Computed values

| crystal | space group | system | theory | remark | result | measured |
|---|---|---|---|---|---|---|
| CaAg2SiSe4 | I222, orthorhombic | (100) face, film thickness 14.1 Å | SevenNet-0 (machine-learned potential) | doubtful: the cells may differ in a second way, such as a distortion that only some of them made, so their differences needn't come from the stated change | surface energy γ 0.17 J m⁻² | - |
| stannite-type Cu2CdSnTe4 | - | - | optPBE-vdW | - | calculated largest energy gap near the Fermi level 0.471 eV; calculated energy separation between the highest filled and lowest empty states 0.000 eV | - |
| 4H-silicon carbide | - | Li replacing Si (site 1 of 2), on 1 of 16 sublattice sites | HSE06 hybrid DFT | doubtful: a hybrid seldom loses a moment, so this one has probably kept a false state from its start | calculated largest energy gap near the Fermi level 1.715 eV; calculated energy separation between the highest filled and lowest empty states 0.000 eV; total spin moment ms of the cell 0.000 μ_B; highest spin magnetic moment among all atomic sites 0.001 μ_B | undoped SiC (4H, P63mc): band gap = 3.26 eV (indirect) |
| ordered Sc0.25In0.5Ga0.25N | Cm, monoclinic | Mg replacing Sc, on 1 of 4 sublattice sites | r2SCAN meta-GGA | - | ΔE_sub 3.31 eV | - |
| MnNiSe3 | R-3 | - | MACE-MPA-0 (machine-learned potential) | not the ground state | E_form -0.38 eV atom⁻¹ | - |
| IrInO4 | I41md, tetragonal | (110) face, film thickness 9.3 Å | optB88-vdW | doubtful: the gap is so narrow that the bands may be crossed or inverted | calculated band gap Eg 0.02 eV | - |
| rubidium tellurate (Rb2TeO4) | I4/mmm, tetragonal | neutral O-site vacancy (next to 1 Te), supercell size: 35 atoms | HSE06 hybrid DFT | - | calculated largest energy gap near the Fermi level 3.253 eV; calculated energy separation between the highest filled and lowest empty states 3.253 eV | - |
| CoPtNi2 | I-4m2, tetragonal | neutral Ni on the Pt site, supercell size: 32 atoms | DFT (PBEsol) | - | electronic density of states near the Fermi level (within about 0.4 eV) 1.311 states/eV per atom; spin polarisation in the vicinity of the Fermi level -55.68 %; total spin moment ms of the cell 28.22 μ_B; highest spin magnetic moment among all atomic sites 1.832 μ_B | - |
| Mo3S2Se4 | Cm, monoclinic | - | rev-vdW-DF2 | - | direction-averaged hole mass mh (harmonic mean) 0.898 m_e | - |
| ordered TiTa0.25Nb0.75C2 | C2/m, monoclinic | neutral Nb on the Ti site (site 2 of 2), supercell size: 48 atoms | BEEF-vdW | - | electronic density of states near the Fermi level (within about 0.4 eV) 0.321 states/eV per atom | - |
| Na2ZrCl6 | R-3 | sheet, 4 layers | HSEsol | - | calculated lowest direct bandgap 4.973 eV | - |
| GaSiO3 | P-31m | - | HSEsol | - | calculated band gap Eg 5.33 eV | - |
| triclinic CaGe2O5 | - | Cr replacing Ca, on 1 of 4 sublattice sites | DFT (PBEsol) | - | ΔE_sub 5.05 eV | - |
| Mn2CoZn | P4mm, tetragonal | (110) face, film thickness 8.0 Å | HISS | doubtful: it includes the strain energy of another functional's geometry | surface energy γ 0.65 J m⁻² | - |
| YCu6Ga6 | C2/m, monoclinic | neutral Cu-site vacancy (site 2 of 2), supercell size: 26 atoms, reference: pure elements | r2SCAN meta-GGA | - | energy of formation 0.87 eV | - |
| lanthanum dititanate (La2Ti2O7) | C2/m, monoclinic | (110) face, film thickness 11.6 Å | r2SCAN+rVV10 | - | EA 1.88 eV | - |
| strontium arsenide (Sr3As2) | P-3m1, trigonal | (0001) face, film thickness 20.2 Å | DFT (PBEsol) | - | valence band maximum below the vacuum level 3.05 eV | - |
| TiPt7 | I4/mmm | (100) surface, 9.7 Å film | SG4 | - | work function φ 5.20 eV | - |
| Sr2Au4Zn3Ga | P-4m2, tetragonal | neutral Ga on the Au site (site 2 of 3), supercell size: 30 atoms, reference: pure elements | vdW-DF3-opt2 | doubtful: it includes the strain energy of another functional's geometry | energy of formation 0.39 eV | - |
| Ir2CoZn | - | (110)-cut slab, about 8 Å thick, with iron in place of the outermost cobalt | N12 | - | electronic density of states near the Fermi level (within about 0.2 eV) 1.077 states/eV per atom; spin polarisation in the vicinity of the Fermi level -19.59 %; highest spin magnetic moment among all atomic sites 2.549 μ_B | - |
| chromyl fluoride (CrO2F2) | P21/c, monoclinic | Nb replacing Cr, on 1 of 8 sublattice sites | optB88-vdW | - | total spin moment ms of the cell 1 μ_B; highest spin magnetic moment among all atomic sites 0.551 μ_B | - |
| ReGaSi | P4/nmm, tetragonal | (110) face, film thickness 11.2 Å | WC | doubtful: it includes the strain energy of another functional's geometry | surface energy γ 2.17 J m⁻² | - |
| Rb2KNaCu2As2 | Pm | - | PET-OMat-S (machine-learned potential) | - | polycrystalline shear modulus in the Voigt-Reuss-Hill approximation 7.46 GPa; VRH-averaged elastic modulus E 19.54 GPa; highest zone-center phonon frequency of the computed cell 266.0 cm-1; alloy formation enthalpy from the Ama2 parent compounds RbKCuAs and RbNaCuAs -2.673 meV/atom; Poisson's ratio (Hill) 0.311; longitudinal wave velocity of the polycrystalline aggregate 2.727 km s⁻¹ | - |
| Pd2Au8InSn | P-1, triclinic | - | SCAN+rVV10 | - | electronic density of states near the Fermi level (within about 0.4 eV) 0.310 states/eV per atom | - |